Simulation summary

HISS predicts that Hf2ZrRu3Ge2Si in Amm2, #38 (remark: doubtful: the cell and its end members may not have kept one structure) has an excess enthalpy over a mechanical mixture of P-62m Hf3Ru3Ge2Si and P-62m Zr3Ru3Ge2Si of -0.098 meV atom⁻¹.